RPBE against the same mixture run on trigonal RhCaLiCl6 [P-31c, no. 163], compare: mixture finished: RPBE formation energy with respect to the mixture of competing phases = 59 meV per atom
r²SCAN+rVV10 run on hexagonal Zr2Hf3BSb3 [P6_3/mcm, no. 193] finished: net spin moment = 0.00 Bohr magnetons per atom
r²SCAN+U run on monoclinic RuNi2Li3O6 [C2, no. 5] finished: maximum magnetic moment on an individual atom = 1.68 μ_B, energy of the lowest non-ferromagnetic order relative to the ferromagnetic state = -43 meV per magnetic atom
DFT (PBEsol) run on hexagonal V4LiS8 [P6_3/mmc, no. 194] finished: net spin moment = 0.00 Bohr magnetons per atom
r²SCAN+rVV10 run on rhombohedral SnLiSe2 [R-3m, no. 166] finished: net spin moment = 0.00 Bohr magnetons per atom
r²SCAN+U run on orthorhombic Mn3P2O8 [Cmce, no. 64] finished: density = 4.14 g/cm³ [expt.: Mn3P2O8 (phase not stated): density 3.798 g/cm³ (X-ray cell)]
DFT (PBE) run on orthorhombic VNiSe [Pnma, no. 62], spin polarization neglected finished: modulus of rigidity = 21 GPa, E = 59 GPa
r2SCAN meta-GGA run on hexagonal PtLaSb [P6_3mc, no. 186] finished: V/N = 25.6 Å3/atom
r²SCAN+U, with Eu²⁺ and U = 5 eV run on monoclinic EuB2O3F2 [P2_1, no. 4] finished: r2SCAN+U energy of the lowest unoccupied 4f state = 12.8 eV, energy position of the topmost occupied 4f state from r²SCAN+U = 2.0 eV
constrained RPA (on PBEsol's bands without spin) run on orthorhombic perovskite CuSeO3 finished: ratio (cost of electron transfer between two ions)/(orbital broadening by hopping) = 3.15, cRPA U/W ratio of the frontier d bands = 2.14, partially screened Coulomb interaction U of the frontier d bands (cRPA) = 1.6 eV
r2SCAN meta-GGA run on TiPtAl [P63/mmc] finished: compression modulus = 169 GPa
HSE06 hybrid DFT run on tetragonal CaBiWO8As [I-4, no. 82] finished: E_form = -1.97 eV per atom